DFT results

Q: What does r2SCAN+rVV10 give for initially bare Al(111), after adsorbing 14.5 Br per nm² (0.83 nm² cell) (remark: a rebuilt layer, which a real surface needn't reach)?
A: The mean net atomic charge (Bader) before modification, surface Al that gains 1 added Br neighbours is 0.01 e, the post-modification mean Bader charge of surface Al bound to 1 added Br is 0.34 e, the pre-modification average Al–Al back-bond distance (bonds that remain unbroken) at surface Al sites that bind 1 added Br is 2.836 Å and the mean bond distance from surface Al carrying 1 added Br to its back-bonded Al neighbours, intact bonds, after modification is 2.853 Å.

Task: estimate the r2SCAN+rVV10 result for initially bare m-HfO$_2$(-111) at an oxygen replacement density of 1.5 nm⁻², with 2 F taking the place of each O (1.31 nm² supercell).
Answer: mean net atomic charge (Bader) before modification, surface Hf that gains 1 added F neighbours 2.69 e, post-modification mean Bader charge of surface Hf bound to 1 added F 2.75 e, mean Hf–O back-bond length before modification, for back bonds that stay intact, surface Hf bonded to 1 of the added F 2.158 Å and mean interatomic distance along intact Hf–O back bonds in the modified surface, for surface Hf binding 1 added F 2.146 Å

Task: estimate the r2SCAN+rVV10 result for Si$_{0.5}$Ge$_{0.5}$(100)-(2×1), with one H on each dimer atom, after adsorbing 1.6 HF per nm² (1.23 nm² supercell) (remark: a rebuilt layer, which a real surface needn't reach; one random arrangement of the alloy).
Answer: mean net atomic charge (Bader) before modification, surface Si that gains 2 added F neighbours 0.86 e, post-modification mean Bader charge of surface Si bound to 2 added F 1.65 e, mean bond length before surface modification of the Si–Ge and Si–Si backbonds that stay unbroken (surface Si that binds 2 of the added F atoms) 2.369 Å and average length of intact back bonds to Ge and Si after modification, for surface Si bonded to 2 added F 2.355 Å

Task: estimate the r2SCAN+rVV10 result for originally adsorbate-free β-Si$_3$N$_4$(10-10) with 4.5 × 10¹⁴ N atoms/cm² each replaced by 3 F (1.32 nm² supercell) (remark: a rebuilt layer, which a real surface needn't reach).
Answer: mean net atomic charge (Bader) before modification, surface Si that gains 2 added F neighbours 3.11 e, post-modification mean Bader charge of surface Si bound to 2 added F 3.30 e, mean Si–N back-bond length before modification, for back bonds that stay intact, surface Si bonded to 2 of the added F 1.657 Å and mean interatomic distance along intact Si–N back bonds in the modified surface, for surface Si binding 2 added F 1.727 Å

Task: estimate the r2SCAN+rVV10 result for the Ir(111) surface carrying 5.2 adsorbed iodine atoms per nm², with no termination before adsorption (0.76 nm² supercell).
Answer: mean net atomic charge (Bader) before modification, surface Ir that gains 1 added I neighbours -0.07 e, post-modification mean Bader charge of surface Ir bound to 1 added I -0.03 e, pre-modification average Ir–Ir back-bond distance (bonds that remain unbroken) at surface Ir sites that bind 1 added I 2.699 Å and mean bond distance from surface Ir carrying 1 added I to its back-bonded Ir neighbours, intact bonds, after modification 2.699 Å

Task: estimate the r2SCAN+rVV10 result for HF/hydroxylated In$_2$O$_3$(111) (bixbyite, 0.6 HF per nm² adsorbed on a surface with 3.4 bridging OH per nm²) (1.78 nm² supercell).
Answer: mean net atomic charge (Bader) before modification, surface O that gains 1 added H neighbours -1.24 e, post-modification mean Bader charge of surface O bound to 1 added H -1.26 e, mean O–In back-bond length before modification, for back bonds that stay intact, surface O bonded to 1 of the added H 2.126 Å and mean interatomic distance along intact O–In back bonds in the modified surface, for surface O binding 1 added H 2.263 Å

Q: What does r2SCAN+rVV10 give for InGaZnO$_4$ (amorphous, initially bare) after HBr adsorption to a surface coverage of 12.0 per square nanometer (1.16 nm² supercell) (remark: a rebuilt layer, which a real surface needn't reach; one patch of a glass that a learned potential made)?
A: The mean net atomic charge (Bader) before modification, surface O that gains 1 added H neighbours is -1.27 e, the post-modification mean Bader charge of surface O bound to 1 added H is -1.28 e, the mean length of the intact back bonds to Ga, In, Zn before the modification (surface O bonded to 1 H of the added atoms) is 1.918 Å and the mean length of the intact back bonds to Ga, In, Zn after the modification (surface O bonded to 1 H of the added atoms) is 1.914 Å.

Task: estimate the r2SCAN+rVV10 result for initially bare rutile TiO2(110), after adsorbing 1.7 HBr per nm² (1.15 nm² cell) (remark: sensitive to the slab's thickness).
Answer: mean net atomic charge (Bader) before modification, surface Ti that gains 1 added Br neighbours 2.33 e, post-modification mean Bader charge of surface Ti bound to 1 added Br 2.30 e, mean Ti–O back-bond length before modification, for back bonds that stay intact, surface Ti bonded to 1 of the added Br 1.911 Å and mean interatomic distance along intact Ti–O back bonds in the modified surface, for surface Ti binding 1 added Br 1.989 Å

Task: estimate the r2SCAN+rVV10 result for HCl/AlN(10-10) (6.5 molecules nm⁻² adsorbed on the clean surface) (0.93 nm² supercell).
Answer: mean net atomic charge (Bader) before modification, surface N that gains 1 added H neighbours -2.42 e, post-modification mean Bader charge of surface N bound to 1 added H -2.10 e, mean N–Al back-bond length before modification, for back bonds that stay intact, surface N bonded to 1 of the added H 1.804 Å and mean interatomic distance along intact N–Al back bonds in the modified surface, for surface N binding 1 added H 1.879 Å

Q: What does r2SCAN+rVV10 give for structurally rearranged fluorine-bearing amorphous Al$_2$O$_3$ with 1.8 oxygen atoms per square nanometer each replaced by 2 F (1.11 nm² supercell) (remark: a rebuilt layer, which a real surface needn't reach; one patch of a glass that a learned potential made)?
A: The Bader charge before modification (mean), lifted surface Al bonded to 2 added F is 2.58 e, the post-modification mean Bader charge, lifted surface Al bonded to 2 added F is 2.60 e, the Al–O bond length before modification, averaged over the intact back bonds of raised surface Al bonded to 2 added F is 1.755 Å and the Al–O bond length following modification, averaged over the intact back bonds of raised surface Al bonded to 2 added F is 1.781 Å.

Task: estimate the r2SCAN+rVV10 result for the (101) surface of α-cristobalite SiO$_2$ with 4.9 single silanols per nm², after replacing 4.9 OH per nm² with F (1.63 nm² supercell).
Answer: mean net atomic charge (Bader) before modification, surface Si that gains 1 added F neighbours 3.35 e, post-modification mean Bader charge of surface Si bound to 1 added F 3.37 e, mean Si–O back-bond length before modification, for back bonds that stay intact, surface Si bonded to 1 of the added F 1.618 Å and mean interatomic distance along intact Si–O back bonds in the modified surface, for surface Si binding 1 added F 1.610 Å

Task: estimate the r2SCAN+rVV10 result for 4H-SiC(0001), with one H on each top Si atom, after adsorbing 1.0 HCl per nm² (0.98 nm² supercell) (remark: a rebuilt layer, which a real surface needn't reach; on the hexagonally stacked one of this polytype's two terraces).
Answer: mean net atomic charge (Bader) before modification, surface Si that gains 1 added Cl neighbours 2.87 e, post-modification mean Bader charge of surface Si bound to 1 added Cl 2.92 e, mean Si–C back-bond length before modification, for back bonds that stay intact, surface Si bonded to 1 of the added Cl 1.879 Å and mean interatomic distance along intact Si–C back bonds in the modified surface, for surface Si binding 1 added Cl 1.867 Å

Task: estimate the r2SCAN+rVV10 result for the Cu(111) surface carrying 9.1 adsorbed nitrogen atoms per nm², with no termination before adsorption (0.66 nm² supercell) (remark: a rebuilt layer, which a real surface needn't reach).
Answer: mean net atomic charge (Bader) before modification, surface Cu that gains 2 added N neighbours -0.03 e, post-modification mean Bader charge of surface Cu bound to 2 added N 0.50 e, pre-modification average Cu–Cu back-bond distance (bonds that remain unbroken) at surface Cu sites that bind 2 added N 2.513 Å and mean bond distance from surface Cu carrying 2 added N to its back-bonded Cu neighbours, intact bonds, after modification 2.616 Å

Task: estimate the r2SCAN+rVV10 result for initially bare ZrO$_2$(-111) (monoclinic phase) + 0.8 HF/nm² adsorbed (1.33 nm² supercell).
Answer: mean net atomic charge (Bader) before modification, surface Zr that gains 1 added F neighbours 2.65 e, post-modification mean Bader charge of surface Zr bound to 1 added F 2.70 e, mean Zr–O back-bond length before modification, for back bonds that stay intact, surface Zr bonded to 1 of the added F 2.115 Å and mean interatomic distance along intact Zr–O back bonds in the modified surface, for surface Zr binding 1 added F 2.180 Å

Q: What does r2SCAN+rVV10 give for Cl/GaAs(110) with 8.9 Cl atoms nm⁻² adsorbed on the originally clean surface (1.35 nm² supercell) (remark: a rebuilt layer, which a real surface needn't reach)?
A: The mean net atomic charge (Bader) before modification, surface Ga that gains 1 added Cl neighbours is 0.72 e, the post-modification mean Bader charge of surface Ga bound to 1 added Cl is 0.86 e, the mean Ga–As back-bond length before modification, for back bonds that stay intact, surface Ga bonded to 1 of the added Cl is 2.454 Å and the mean interatomic distance along intact Ga–As back bonds in the modified surface, for surface Ga binding 1 added Cl is 2.437 Å.

Task: estimate the r2SCAN+rVV10 result for initially bare CoSi2(111), ending in a Si-Co-Si trilayer, after adsorbing 8.2 F per nm² (1.10 nm² supercell).
Answer: mean net atomic charge (Bader) before modification, surface Si that gains 1 added F neighbours 0.41 e, post-modification mean Bader charge of surface Si bound to 1 added F 1.17 e, mean Si–Co back-bond length before modification, for back bonds that stay intact, surface Si bonded to 1 of the added F 2.264 Å and mean interatomic distance along intact Si–Co back bonds in the modified surface, for surface Si binding 1 added F 2.389 Å

Q: What does r2SCAN+rVV10 give for the Au(100) surface carrying 17.8 adsorbed bromine atoms per nm², with no termination before adsorption (1.34 nm² supercell) (remark: a rebuilt layer, which a real surface needn't reach)?
A: The mean net atomic charge (Bader) before modification, surface Au that gains 1 added Br neighbours is -0.05 e, the post-modification mean Bader charge of surface Au bound to 1 added Br is 0.11 e, the pre-modification average Au–Au back-bond distance (bonds that remain unbroken) at surface Au sites that bind 1 added Br is 2.888 Å and the mean bond distance from surface Au carrying 1 added Br to its back-bonded Au neighbours, intact bonds, after modification is 2.851 Å.

Q: What does r2SCAN+rVV10 give for 1L MoS$_2$, adsorbed oxygen at an areal density of 0.7 atoms/nm² (1.40 nm² supercell)?
A: The mean net atomic charge (Bader) before modification, surface S that gains 1 added O neighbours is -0.66 e, the post-modification mean Bader charge of surface S bound to 1 added O is 0.55 e, the mean S–Mo back-bond length before modification, for back bonds that stay intact, surface S bonded to 1 of the added O is 2.403 Å and the mean interatomic distance along intact S–Mo back bonds in the modified surface, for surface S binding 1 added O is 2.372 Å.